Calculated properties

| Formula | Space group | Functional | E_form [eV atom⁻¹] |
|---|---|---|---|
| Sn2NiCo2 | R3m, rhombohedral | HSE | 0.4 |
| Fr2PIBr4 | I4mm | r2SCAN+D3(BJ)-ATM | -1.3 |
| Pt3W | P63/mmc, hexagonal | r2SCAN+rVV10 | -0.2 |
| KGeP | P3m1 | DFT-LDA | -0.3 |
| ScTlGeI6 | P312 | PET-MAD-S 1.6 (machine-learned potential) | -1.0 |
| HfSc2Mg | P4/mmm, tetragonal | SCAN | 0.0 |
| BaHfN2 | P4/nmm | HSE | -1.4 |
| NaKCs4At6 | C2/m, monoclinic | r²SCAN | -1.7 |
| AgLa2F8 | C2/m, monoclinic | HSE | -3.4 |
| CuPd2Mn | Fm-3m, cubic | r²SCAN | -0.4 |
| Cs3F2Br | P-3m1, trigonal | GGA-PBEsol | -2.4 |
| Hf3Ti3Fe4Ni2 | I4/mmm | r²SCAN | -0.2 |